FePtSi4 (iron platinum silicide) [R-3m] (using the FeNiSi4 cell parameters) was studied in DFT-PBE, where its mean distance to the nearest neighbour equals 2.248 Å and its mean distance from the Pt site to its 8 nearest neighbours equals 2.419 Å.
Within DFT-PBEsol, TaLi2SbO6 [R3] (biaxial ε∥ = -1.2%, (11-20) plane) is found to have a strain normal to the (11-20) plane of 0.677 %.
MgZnO2 [R-3m] (+3% uniaxial strain along [11-20]) was studied in DFT-r2SCAN, where its static permittivity equals 18.0.
Within DFT-PBE, ordered CdSe0.5S0.5 [Pmn2_1] (biaxial ε∥ = +1%, (001) plane) (remark: doubtful) is found to have a hole mass (harmonic mean over directions) of 0.217 m_e.